compound	case	functional	remark	monolayer thickness (from the uncoated surface's top atom to the molecules', not counting H) [Å]
clean monoclinic HfO₂(1̄11)	ordered monolayer of the thiol C18H38S (R-SH → RS* + H*, R = octadecyl, H* on a surface anion), 2.29 molecules/nm², 1 per cell	rev-vdW-DF2	this kind of calculation missed its lab check	10.4
clean TiO₂ anatase (101)	ordered monolayer of the alcohol C18H38O (R-OH → RO* + H*, R = octadecyl, H* on a surface anion), 3.45 molecules/nm², 2 per cell	rev-vdW-DF2	this kind of calculation missed its lab check; protons moved, so the layer isn't quite the equation's product	15.5
bare W(110)	ordered monolayer of the thiol C10H5F17S (R-SH → RS* + ½ H2, R = 1H,1H,2H,2H-perfluorodecyl), 2.83 molecules per nm², 1 per cell	rev-vdW-DF2	this kind of calculation missed its lab check	12.7
bare (100)-oriented copper surface	ordered monolayer of the thiol C18H38S (R-SH → RS* + ½ H2, R = octadecyl), 3.94 molecules/nm², 1 per cell	rev-vdW-DF2	this kind of calculation missed its lab check; without the metal adatoms that real thiolates bind	17.4